[transition-state theory on r2SCAN+rVV10] clean TiN (100) facet, reaction Ru(EtCp)2 → C14H17Ru* + H* (by C-H scission, on the surface's metal atoms; Ru(EtCp)2 = bis(ethylcyclopentadienyl)ruthenium) at a full inhibitor layer of (dimethylamino)dimethyl(octyl)silane (bound by SiMe2(nOct)(NMe2) → SiC12H28N* + ½ H2; 1.1 per nm²), less one molecule per cell,, supercell area 1.78 nm², p_gas = 10 Pa (remark: not checked against measurements; its electronic state is in doubt; with estimated vibrations): kB T² d ln k/dT for the reaction from the adsorbed state at 250 °C = 1.39 eV, lg(A/s⁻¹) for the forward reaction of the adsorbed reactant, T = 250 °C = 13.5, base-10 logarithm of the unimolecular rate constant from the adsorbed state in s⁻¹ at 250 °C = 0.1, log10 kr (reverse reaction, kr in s⁻¹) at 250 °C = 4.3, log10 of the reaction probability at 250 °C = -6.9
[transition-state theory on ωB97M-V//r2SCAN+rVV10] amorphous HfO2 slab terminated by 6.7 F per nm², reaction F* + HfCl4 → Cl* + HfFCl3 at a full inhibitor layer of aniline (bound by aniline → aniline*; 3.3 per nm²), less one molecule per cell,, supercell area 1.19 nm², p_gas = 10 Pa (remark: not checked against measurements; one patch of a glass that a learned potential made; the slab has a lower form; with estimated vibrations): kB T² d ln k/dT for the reaction from the adsorbed state at 250 °C = 0.07 eV, base-10 logarithm of the unimolecular rate constant from the adsorbed state in s⁻¹ at 250 °C = 12.4, log10 kr (reverse reaction, kr in s⁻¹) at 250 °C = 3.4, Ea,des of the gaseous product at 250 °C (Arrhenius) = 2.20 eV, log10 of the desorption rate constant of the gaseous product in s⁻¹ at 250 °C = -3.0, log10 of the reaction probability at 250 °C = 0.0
[transition-state theory on rev-vdW-DF2//r2SCAN+rVV10] pristine W(110), reaction HfCp2Me2 → Hf(C5H5)2Me* + Me* (HfCp2Me2 = bis(cyclopentadienyl)dimethylhafnium) at a full inhibitor layer of aniline (bound by aniline → C6H6N* + ½ H2; 2.7 per nm²), supercell area 1.48 nm², p_gas = 10 Pa (remark: not checked against measurements; from a constrained structure, not a true saddle; its electronic state is in doubt; with estimated vibrations): base-10 logarithm of the unimolecular rate constant from the adsorbed state in s⁻¹ at 250 °C = -19.1
[HSE06-D3(BJ)//r2SCAN+rVV10] dried amorphous SiO2, with strained, exposed Si and 1.4 free OH per nm², reaction O-H* + Mo(PhEt)2 → O-Mo(PhEt)(PhEt·H)* (Mo(PhEt)2 = bis(ethylbenzene)molybdenum), 1.45 nm² cell (remark: not checked against measurements; one patch of a glass that a learned potential made; the slab has a lower form): reaction energy from the separated reactants to the adsorbed products = -0.51 eV
[transition-state theory on rev-vdW-DF2//r2SCAN+rVV10] pristine Cu(111), reaction HfCp(OMe)3 → Hf(C5H5)(OMe)2* + OMe* (HfCp(OMe)3 = (cyclopentadienyl)trimethoxohafnium) at a full inhibitor layer of acetylacetone (enol) (bound by Hacac → C5H7O2* + ½ H2; 2.7 per nm²), supercell area 1.48 nm², p_gas = 10 Pa (remark: not checked against measurements; an unconfirmed saddle; the inhibitors move aside, over an unknown barrier; with estimated vibrations): kB T² d ln k/dT for the reaction from the adsorbed state at 250 °C = 0.46 eV, base-10 logarithm of the unimolecular rate constant from the adsorbed state in s⁻¹ at 250 °C = 6.1, log10 of forward reaction events per site per second at 250 °C, disregarding the reverse reaction = -4.9
[transition-state theory on rev-vdW-DF2//r2SCAN+rVV10] (0001) surface of β-Si3N4 bearing 6.0 Si-H bonds and 6.0 NH groups per square nanometer, (cyclopentadienyl)tris(dimethylamido)hafnium adsorbed, slab cell with a surface area of 1.50 nm² (remark: not checked against measurements): log10 k_des (k_des in s⁻¹) for desorption of the intact molecule at 150 °C = 11.9
[transition-state theory on ωB97M-V//r2SCAN+rVV10] amorphous Al2O3 slab terminated by 7.2 F per nm², bis(cyclopentadienyl)ruthenium adsorbed, supercell area 1.11 nm², p_gas = 10 Pa (remark: not checked against measurements; one patch of a glass that a learned potential made; the slab has a lower form): log10 of the equilibrium fractional coverage by the intact molecule at 250 °C, ignoring reactions = -3.4
[r2SCAN+rVV10] pristine Ru(0001), reaction Ru(tmm)(CO)3 → Ru(tmm)(CO)2* + CO* (Ru(tmm)(CO)3 = tricarbonyl(trimethylenemethane)ruthenium) at a full inhibitor layer of (3-aminopropyl)triethoxysilane (bound by APTES → SiC9H22NO3* + ½ H2; 1.3 per nm²), less one molecule per cell,, slab cell with a surface area of 1.57 nm² (remark: not checked against measurements; from a constrained structure, not a true saddle): transition-state level, with the zero of energy at the separated reactants = -4.05 eV, ΔETS = ETS(with inhibitor) − ETS(without inhibitor), best site on each surface = -0.11 eV
[transition-state theory on optB88-vdW//r2SCAN+rVV10] bare cubic-phase TaN(100) with a distortion, reaction [C5H14NSi]* + HfCl4 → Cl* + [C5H14NSi]HfCl3* at a full inhibitor layer of (dimethylamino)trimethylsilane (bound by SiMe3(NMe2) → SiC5H14N* + ½ H2; 1.9 per nm²), supercell area 1.54 nm², p_gas = 10 Pa (remark: not checked against measurements; an upper limit; from a constrained structure, not a true saddle; its electronic state is in doubt; other bonds change too; the ideal slab's distortion is peculiar to this cell; the true top may be higher; with estimated vibrations): kB T² d ln k/dT for the reaction from the adsorbed state at 250 °C = 4.03 eV, base-10 logarithm of the unimolecular rate constant from the adsorbed state in s⁻¹ at 250 °C = -25.7, log10 of the reaction probability at 250 °C = -20.9